Simulation summary

* rhombohedral SnPbSSe [#166], (10-10) slab, t_film = 4.8 Å: rSCAN (remark: doubtful: a label or description may not fit the structure that was computed) E_vac − E_VBM 5.0 eV
* NaMnCl3 [R-3], neutral Mn vacancy, 30-atom cell: r2SCAN+rVV10 net magnetic moment of the simulation cell (spin only) 23 μ_B, largest on-site spin moment 4.572 μ_B